rev-vdW-DF2 predicts that S/Ir(111) (sulfur in the energetically favored site, area density 1.7 nm⁻²) has a largest displacement of a host atom of 0.09 Å and a strain energy of the host lattice of 0.19 eV.

PBE0-D3(BJ)//ωB97X-D3(BJ) gives e + VO(OH)3 → OH + VO(OH)2+ + 2e (dissociative ionization, gas phase) (remark: not checked against measurements) a thermochemical threshold energy at 0 K of 12.77 eV.

scalar-relativistic r²SCAN predicts that an isolated pair of neutral Cu and Ru atoms (lowest electronic state found, classical scattering by the repulsive part of the potential, by centre-of-mass energy) (remark: not checked against measurements) has a momentum-transfer cross section (at 100 eV) of 3.91 Å², a momentum-transfer cross section (at 300 eV) of 2.49 Å², a momentum-transfer cross section (at 1000 eV) of 1.40 Å² and a momentum-transfer cross section (at 3000 eV) of 0.765 Å².

PBEsol on r²SCAN+rVV10 geometries predicts that a β-Ga2O3(001) slab in vacuum (6 cation layers, bulk space group C2/m) (indexed on a 12.2 × 3.0 × 5.8 Å cell, 2×1 cell, with 2 × (O replaced by 2 F) on each face per 37 Å² cell) (remark: not checked against measurements) has a surface energy (mean of both faces, relative to the crystal and free HF and H2O at 0 K) of -0.24 J/m2, an energy relative to the bulk β (C2/m) phase and free HF and H2O at 0 K of -46.2 meV per cation, an energy change from the bare film (per O replaced by 2 F, taking up HF and giving off H2O, negative if favorable) of -1.925 eV and a magnitude of the difference between its faces' vacuum levels of 0.00 eV.

rev-vdW-DF2 predicts that an adlayer of dmap on Si-terminated NiSi2(111) (1.54 nm² cell, dmap: 1-dimethylamino-2-propoxide) has a work function (2.6 per nm²) of 3.31 eV, a mean Bader charge per adsorbate (2.6 per nm²) of -0.83 e, a work function (3.3 per nm²) of 3.22 eV, a mean Bader charge per adsorbate (3.3 per nm²) of -0.83 e, a work function (3.9 per nm²) of 3.46 eV and a mean Bader charge per adsorbate (3.9 per nm²) of -0.82 e.

HISS predicts that near-interface N vacancy in SiO2/GaN(1-100) (1.8 Å into the GaN from interface 2, at a site bonded to 4 Ga, Fermi level at the VBM of GaN, against N2 molecules) (remark: one site in one model; not checked against measurements) has a formation energy (charge +3) of -1.18 eV, a formation energy (charge 0) of 3.88 eV, a formation energy (charge -1) of 7.51 eV and a formation energy (charge -3) of 17.99 eV.

CCSD(T)//ωB97X-D3(BJ) predicts that the gas-phase ion-pair formation e⁻ + BCl(OH) → B(OH)⁺ + Cl⁻ + e⁻ (remark: not checked against measurements) has a thermochemical threshold energy at 0 K of 9.24 eV.

r²SCAN+rVV10 gives single K atom on free-standing monolayer 1H-WSe2 with one Se of the top layer substituted by O (adsorption site on approach from below) (remark: the spin state depends on the k-mesh) a Hirshfeld moment of K of 0.00 μB and a net spin moment of 1 μB.